Within SCAN+rVV10, CaAsN (space group No. 11) is found to have a theoretical bandgap of 0.00 eV.

TeS2 (space group No. 5) (at a pressure of 1 GPa) was studied in r2SCAN+rVV10, where its mean atomic volume equals 25.5 Å3/atom.

Within PET-OMat-S (machine-learned potential), MgCd5Se4Te2 (space group No. 156) is found to have a ΔEf of -0.66 eV atom⁻¹.

HfRuNiAl (space group F-43m) was studied in LDA, where its density of electronic states g(E) within roughly 0.2 eV on either side of the Fermi level equals 0.617 states/eV per atom and its mean magnitude of the group velocity on the Fermi surface equals 4.221 10⁵ m/s.

In2PBi (space group No. 122) was studied in AM05, where its mean atomic volume equals 31.2 Å3/atom.

ordered In0.6Al0.4P0.4As0.6 (space group No. 44) was studied in r2SCAN, where its theoretical lowest direct band-gap energy E_dir equals 1.170 eV.

CaAuHg3 (space group I4mm) was studied in PBEsol, where its ΔEf equals -0.35 eV atom⁻¹.

TiRbFrCl6 (space group No. 216) was studied in PBEsol, where its mean atomic volume equals 29.0 Å3/atom.